{"compound": "Ta₃Al₂C", "space_group": "P4₁32, no. 213", "system": "cell and coordinates from the r²SCAN meta-GGA", "method": "HSE06 + Boltzmann transport with a constant mean free path", "remark": "the same calculation in r2SCAN missed its lab check", "apparent carrier conc. n_Hall at 295 K (from magnitude of avg. RH) [×10²² cm⁻³]": 0.376, "carrier Hall mobility normalised to a mean free path of 1 nm at 295 K [cm2/V·s]": 4.70}
{"compound": "CH2OH adsorbed on Ru(0001) precovered with 1.9 (EtCp) per nm²", "system": "1.59 nm² cell", "method": "optB88-vdW//rev-vdW-DF2", "remark": "the same calculation in rev-vdW-DF2 missed its lab check on clean surfaces; the clean surface's cell may differ in width", "change in E_ads with respect to the pristine surface (positive = less strongly bound) [eV]": 0.13}